{"formula": "H-passivated 2×1 Si(100) surface with each dimer atom capped by a single H", "case": "one impact of a neutral 50 eV Ar atom, tilted 55° from normal incidence, impact parameter 1.74 Å relative to H 1.4 Å above the top and 0.54 Å relative to H 1.4 Å above the top, 0 K, depth referenced to the highest host atom (negative above)", "xc": "r²SCAN molecular dynamics", "remark": "one trajectory, not a mean", "slab kinetic energy at 175.2 fs [eV]": 11.07, "slab kinetic energy at 215.3 fs [eV]": 11.53, "slab kinetic energy at 296.2 fs [eV]": 11.27}
{"formula": "initially bare monoclinic HfO2(-111), after adding 10.7 HF per nm²", "case": "one impact of a neutral 50 eV Ar atom, perpendicular impact on a slab at 0 K, lateral offsets of 1.26 Å from H lying 0.3 Å below the uppermost host atom and 1.79 Å from F lying 0.2 Å below it, depth negative above that atom", "xc": "r²SCAN molecular dynamics", "remark": "the total energy wasn't well conserved; one trajectory, not a mean", "slab kinetic energy at 170.5 fs [eV]": 15.06, "slab kinetic energy at 291.7 fs [eV]": 11.58}